Task: estimate the r2SCAN+rVV10 result for InP (110) surface, bare before adsorption, with 5.4 × 10¹⁴ Cl atoms/cm² adsorbed (surface unit cell of 1.47 nm²) (remark: a rebuilt layer, which a real surface needn't reach; from a provisional projection).
Answer: ⟨ICOHP⟩ of intact In–P back bonds after modification (lifted surface In carrying 2 added Cl) -4.02 eV